Calculated properties

Q: What does r2SCAN give for Ca3MgZn3 (P2_1/m, #11)?
A: The density of states at the Fermi level is 0.67 per eV per atom.

Q: What does r2SCAN give for Ti2Mo3Si4 (P2_1/c, #14)?
A: The density of states at the Fermi level is 0.66 per eV per atom.

Q: What does r2SCAN give for Sr3MgPt3 (Cmcm, #63)?
A: The density of states at the Fermi level is 0.40 per eV per atom.

Q: What does r2SCAN give for Cu4SiP10 (R3m)?
A: The density of states at the Fermi level is 0.039 per eV per atom.

Task: estimate the r2SCAN result for hexagonal BaTiS3 (P63/mmc).
Answer: density of states at the Fermi level 0.050 per eV per atom

Q: What does r²SCAN+rVV10 give for rock-salt SnTe (Fm-3m)?
A: The density of states at the Fermi level is 0.002 per eV per atom.

Task: estimate the r2SCAN result for Nb14WAl (P4/mmm, #123).
Answer: density of states at the Fermi level 1.10 per eV per atom

Q: What does r²SCAN+rVV10 give for CoNbTe5 (Cmcm, #63)?
A: The density of states at the Fermi level is 0.41 per eV per atom.

Task: estimate the r2SCAN result for Mg6RhAg5 (Immm, #71).
Answer: density of states at the Fermi level 0.31 per eV per atom

Task: estimate the r2SCAN result for Sc2Ta3Ge4 (P21/c).
Answer: density of states at the Fermi level 0.39 per eV per atom

Task: estimate the r2SCAN result for Nb3CrB7 (Cmcm, #63).
Answer: density of states at the Fermi level 0.27 per eV per atom

Q: What does r2SCAN give for Ru5PdAl6 (Immm, #71)?
A: The density of states at the Fermi level is 0.61 per eV per atom.

Task: estimate the r2SCAN result for Pt2Te (C2/m).
Answer: density of states at the Fermi level 0.43 per eV per atom

Task: estimate the r2SCAN result for TaNb14Mo (P4/mmm).
Answer: density of states at the Fermi level 1.31 per eV per atom

Task: estimate the r2SCAN result for Ca6PtAu (Amm2, #38).
Answer: density of states at the Fermi level 0.71 per eV per atom

Q: What does r2SCAN give for Hf5ZrIn6 (Cmmm, #65)?
A: The density of states at the Fermi level is 0.55 per eV per atom.

Q: What does r2SCAN give for Zr2GeTe (R3m)?
A: The density of states at the Fermi level is 0.10 per eV per atom.

Q: What does r2SCAN give for Rh3SnBi2 (Cmcm)?
A: The density of states at the Fermi level is 0.48 per eV per atom.

Task: estimate the r2SCAN result for Pd2TiSi (Cmcm, #63).
Answer: density of states at the Fermi level 0.76 per eV per atom

Q: What does r2SCAN give for Sr4MgRu3O12 (Im-3m, #229)?
A: The density of states at the Fermi level is 0.078 per eV per atom.

Q: What does r2SCAN give for NbPN3 (Amm2, #38)?
A: The density of states at the Fermi level is 0.14 per eV per atom.

Task: estimate the r2SCAN result for Ag5Ge2O6 (P-31m, #162).
Answer: density of states at the Fermi level 0.13 per eV per atom

Task: estimate the r2SCAN result for YRh6Ga5 (Cmmm, #65).
Answer: density of states at the Fermi level 0.34 per eV per atom

Task: estimate the r2SCAN result for ZrRh6Ga5 (Cmmm).
Answer: density of states at the Fermi level 0.27 per eV per atom

Task: estimate the r2SCAN result for LaYPt4Sn2 (P-6m2, #187).
Answer: density of states at the Fermi level 0.47 per eV per atom

Q: What does r2SCAN give for Ta4GeC2S (P-6m2)?
A: The density of states at the Fermi level is 0.38 per eV per atom.

Task: estimate the r2SCAN result for VNiPt2 (Pmmn, #59).
Answer: density of states at the Fermi level 0.63 per eV per atom

Q: What does r2SCAN give for Na2YOsO6 (P21/c)?
A: The density of states at the Fermi level is 0.32 per eV per atom.

Task: estimate the r2SCAN result for SrCd2Ge2 (I4/mmm).
Answer: density of states at the Fermi level 0.41 per eV per atom

Q: What does r2SCAN give for CuAsTe (Pnma, #62)?
A: The density of states at the Fermi level is 0.18 per eV per atom.

Task: estimate the r2SCAN result for Ca3Cu3Ga8 (Immm).
Answer: density of states at the Fermi level 0.25 per eV per atom

Q: What does r2SCAN give for Pd2Cu5Al (Pbam, #55)?
A: The density of states at the Fermi level is 0.24 per eV per atom.